According to r2SCAN, Y incorporated on the Ga sublattice (Y(Ga)) in zinc blende GaSb in F-43m (neutral, Y relaxed off-center, resembling a vacancy-interstitial pair) has an Y displacement from the ideal lattice site of 2.26 angstrom.

According to r2SCAN, Y incorporated on the Si sublattice (Y(Si)) in 4H-SiC (4H, site Si_k, charge 0, 2S = 1) (remark: rough, as its electronic state depends on the k-points) has an Y displacement from the ideal lattice site of 0.18 angstrom.